We ran r²SCAN on silver monofluoride (Pm-3m) and found that its strongest Raman line efficiency is 0 ×10⁻⁹ per cm per sr and its total Raman efficiency is 0 ×10⁻⁹ per cm per sr.